DFT results

The As<sub>Ge</sub>–V<sub>Ge</sub> complex in argutite (germanium oxide) (charge -2, spin 1/2, about C1 symmetry, nucleus: Ge with 6 O at 1.74 to 1.97 Å, 1.91 Å from the atom with the most spin) was studied in DD-PBE0 on HSE06 geometries, where its quadrupole coupling eQVzz/h of ⁷³Ge equals 37.1 MHz and its net spin on the atom (in its Voronoi cell) equals -0.008 electrons.